Calculated properties

RPBE//rev-vdW-DF2 run on the reaction Rh(cyclo[C(CHCH3)CHCHCHCH])(chd)* → Rh(chd)* + cyclo[C(CHCH3)CHCHCHCH]* on Rh(111), chd: 1,3-cyclohexadiene (remark: the barrier may be far too high, as the path may not begin at the reactant's lowest pose; the saddle is mainly another motion than the bond's breaking) finished: activation barrier from the adsorbed reactant = 0.81 eV
r2SCAN+rVV10//rev-vdW-DF2 run on *C2H6 → *C2H5 + *H on the Co/Si-terminated CoSi2(110) facet (remark: the same calculation in rev-vdW-DF2 missed its lab check) finished: activation barrier from the adsorbed reactant = 0.96 eV, energy of the transition state relative to the gas-phase reactant = 0.65 eV
optB88-vdW//rev-vdW-DF2 run on *CH3CH(CH3)NCHCHNC(CH3)CH3 → *CH3CH(CH3)NCHCHNC(CH2)CH3 + *H on the Ni/Si-terminated NiSi(111) facet (remark: the same calculation in rev-vdW-DF2 missed its lab check; the surface itself rearranges) finished: activation barrier from the adsorbed reactant = 0.81 eV
rev-vdW-DF2 run on the reaction TaNBr* → TaBr* + N* on N-terminated ε-TaN(10-11) (remark: this method missed its lab check; the saddle has no imaginary mode on a rigid slab) finished: activation barrier from the adsorbed reactant = 1.39 eV